Task: estimate the DFT-r2SCAN result for an In atom (bonded to 5 O; 3.41 Å from the defect) at interstitial H (charge +1; as a hydroxyl; nearest metals In at 2.4 Å, In at 2.8 Å, Zn at 2.8 Å, In at 2.8 Å and In at 2.9 Å) in amorphous phase of In-Ga-Zn-O with 3:1:1 cation stoichiometry (remark: such values missed their lab check, which had only other elements; a learned potential made the glass).
Answer: indium-115 quadrupolar coupling C_Q -82 MHz and quadrupolar asymmetry parameter ηQ 0.50

Task: estimate the DFT-HSE06 result for a Zr atom (bonded to 7 O at 1.96 to 2.41 Å; 0.3 Å into the amorphous SiO2 from the SiO2/ZrO2 interface nearest the channel's lower face) in a stack of ZrO2/SiO2 on Si(001) (remark: one small model of the interface).
Answer: IAO atomic charge of zirconium in the electronic ground state 1.66 e

Q: What does r2SCAN-D4//ωB97X-D3(BJ) give for gaseous BMe2(OCH2CF3) (name: dimethyl(2,2,2-trifluoroethoxy)borane) (remark: not checked against measurements)?
A: The vertical IP is 10.35 eV and the AIE is 9.58 eV.

Q: What does PBEsol ΔSCF on r2SCAN+rVV10 geometries give for a Ga atom (in CH3Ga; bonded to C, and to 2 N and Al of the surface) of reacted GaMe3 (split into CH3Ga (on Al and N) and 2 × CH3 (on Al)) on clean (10-10) surface of AlN (coverage 1.08 per nm²) (remark: not checked against measurements; other products may be lower)?
A: The Ga 2p3/2 XPS chemical shift vs. Ga bonded to 3 C in gas-phase TMGa is -0.25 eV.

Q: What does DFT-HSE06 give for YIrSn (Pnma) (r2SCAN structure, axes b < a < c)?
A: The a-axis ρ₀λ figure of merit in the constant-mean-free-path approximation is 13.1 ×10⁻¹⁶ Ω m², the (ρ₀λ)_b, constant mean free path is 16.8 ×10⁻¹⁶ Ω m², the product of bulk resistivity and electron mean free path for current along c, with constant mean free path is 32.3 ×10⁻¹⁶ Ω m² and the resistivity scaling figure of merit ρλ (constant-λ approximation, from orientation-averaged σ) is 18.0 ×10⁻¹⁶ Ω m².

Task: estimate the r2SCAN on HSE06 geometries result for a Cr_{Hf} center in baddeleyite-type hafnium oxide (charge -2, spin 2, about C1 symmetry, nucleus: Cr with 4 O at 1.98 to 2.13 Å, part of the defect and with the most spin).
Answer: N↑ − N↓ in the atom's Voronoi cell 3.668 electrons

Q: What does optB88-vdW//rev-vdW-DF2 give for the reaction cyclo[C(CHC)CH(O)CHCCHCH]* + O* → cyclo[C(CHC)CH(O)CHCCCH]* + OH* on Ru(10-11) (remark: not checked against measurements)?
A: The reaction energy for separately adsorbed reactants and products is 0.61 eV.

Task: estimate the rev-vdW-DF2//r2SCAN+rVV10 result for the etch step (*C)3Si(OH) + HF(g) + H2O(g) → (*C)3SiF + H2O(g) + H2O(g) (HF replacing OH, with H2O as the proton's relay) on (0001) face of 4H-SiC with every outermost silicon atom terminated by a single OH (0.98 nm² cell) (remark: not checked against measurements; on the hexagonally stacked one of this polytype's two terraces).
Answer: co-adsorption energy of the two reactant molecules (negative if bound) -0.96 eV, net energy change from isolated reactants to isolated products -0.12 eV, reaction energy from separated reactants to adsorbed products -1.13 eV and E_des (both gaseous products together) 1.02 eV